Simulation summary

Formula  Space group  Functional  E_f [eV per atom]
MgZn4Se5  P3m1  r2SCAN meta-GGA  -0.96
NaBa3TaS6  R-3c  r²SCAN+rVV10  -1.99
AgMo6Se8 Chevrel phase  -  r2SCAN meta-GGA  -0.56
SrLaAlO4  I4mm  r2SCAN meta-GGA  -3.44
KLiMnO2  C2/m  r²SCAN+U  -1.85
Al2SnO5  Cmcm  r2SCAN meta-GGA  -2.67
La4Mn5Si4O22  C2/m  r²SCAN+U  -3.00
Hf2TiO6  P42/mnm  r2SCAN meta-GGA  -3.59
KSmSe2  R-3m  r²SCAN+rVV10  -2.05
Sr4ScMoO8  P2/m  r²SCAN+U  -3.09
Y8CN3  R-3m  r²SCAN+rVV10  -1.07
Ti4GeN3  P63/mmc  r2SCAN meta-GGA  -1.62
LuSF  R-3m  r2SCAN meta-GGA  -3.23
SnMo6Se8  R-3  r2SCAN meta-GGA  -0.57
La4MnOS6  P63mc  r2SCAN meta-GGA  -2.47
GeSbTe3  R-3  r²SCAN+rVV10  -0.11
NaSr3Be3(BO3)3F4  R3m  r2SCAN meta-GGA  -3.17
CoSb2O6  P-31m  r²SCAN+U  -1.55
Sr3P4  Fdd2  r²SCAN+rVV10  -1.16
KCr5S8  C2/m  r2SCAN meta-GGA  -1.15
B2S2O9  C2  r²SCAN+rVV10  -1.78
YCu3(OH)6Cl3  P-3m1  r2SCAN meta-GGA  -1.35
CaFeP2O7  P-1  r²SCAN+U  -2.67
CaNiOTe  P21/m  r2SCAN meta-GGA  -1.51